When PtSr2N2 [I4/mmm, tetragonal] is calculated with DFT (r2SCAN), the splitting between the top valence band and the next same-spin band is 0.55 eV. When MnTe2O5 [P4_2/nbc, tetragonal] is calculated with r²SCAN+U, the splitting between the top valence band and the next same-spin band is 0.00 eV. When Pb2MoP3O11 [P2_1/c, monoclinic] is calculated with r²SCAN+U, the splitting between the top valence band and the next same-spin band is 0.00 eV. We ran DFT (r2SCAN) on Gd2SrO4 [Fd-3m, cubic] and found that its splitting between the top valence band and the next same-spin band is 0.24 eV. When CoK5PoO2 [P4/mmm, tetragonal] is calculated with r²SCAN+rVV10, the splitting between the top valence band and the next same-spin band is 0.03 eV. We ran DFT (r2SCAN) on IrHgF6 [R-3, rhombohedral] and found that its splitting between the top valence band and the next same-spin band is 0.03 eV. We ran r²SCAN+rVV10 on CsNa2PuCl6 [R3] and found that its splitting between the top valence band and the next same-spin band is 0.16 eV and its energy distance to the opposite-spin VBM is 2.29 eV. When RhCo2Sr3O9 [C2, monoclinic] is calculated with r²SCAN+U, the splitting between the top valence band and the next same-spin band is 0.00 eV. We ran r²SCAN+U on Cu2MnZr8P12O48 [P-1, triclinic] and found that its splitting between the top valence band and the next same-spin band is 0.00 eV and its energy distance to the opposite-spin VBM is 0.00 eV. When MnKP [P4/nmm, tetragonal] is calculated with DFT (r2SCAN), the splitting between the top valence band and the next same-spin band is 0.00 eV. We ran r²SCAN+U on CaVP2O8 [C2/m, monoclinic] and found that its splitting between the top valence band and the next same-spin band is 0.34 eV. When HoFeTeO6 [P-31c] is calculated with r²SCAN+U, the splitting between the top valence band and the next same-spin band is 0.00 eV. We ran DFT (r2SCAN) on Cu2MoO5 [C2/m] and found that its splitting between the top valence band and the next same-spin band is 0.03 eV. We ran r²SCAN+rVV10 on Cu2PdF8 [C2/m] and found that its splitting between the top valence band and the next same-spin band is 0.00 eV. We ran DFT (r2SCAN) on Np2H4S [R-3m, rhombohedral] and found that its splitting between the top valence band and the next same-spin band is 0.04 eV. When URb2Sb2Se6 [C2/m, monoclinic] is calculated with r²SCAN+rVV10, the splitting between the top valence band and the next same-spin band is 0.00 eV. When VLiCl3 [C2/m, monoclinic] is calculated with r²SCAN+U, the splitting between the top valence band and the next same-spin band is 0.00 eV. We ran DFT (r2SCAN) on PuAc2TlO8 [P2/m, monoclinic] and found that its splitting between the top valence band and the next same-spin band is 0.12 eV. When PuPm2Cs2S6 [C2/m, monoclinic] is calculated with r²SCAN+rVV10, the splitting between the top valence band and the next same-spin band is 0.21 eV. We ran r²SCAN+U on FeTlTeO6 [P-31c, trigonal] and found that its splitting between the top valence band and the next same-spin band is 0.00 eV. When Pu3CuTl2O12 [C2/m, monoclinic] is calculated with DFT (r2SCAN), the splitting between the top valence band and the next same-spin band is 0.31 eV. We ran r²SCAN+U on Fr4CdNi3F12 [R-3m] and found that its splitting between the top valence band and the next same-spin band is 0.00 eV. When ZrNpSr2S6 [P2_1/c, monoclinic] is calculated with r²SCAN+rVV10, the splitting between the top valence band and the next same-spin band is 0.00 eV. We ran r²SCAN+U on MnTl2F6 [Fm-3m, cubic] and found that its splitting between the top valence band and the next same-spin band is 0.00 eV.